Computed values

Ga2GeSe [I-42d] | DFT-PBEsol | energy of formation: -0.27 eV/atom
Ca$_2$TeO [#123] | DFT-r2SCAN | volume: 24.8 Å³/atom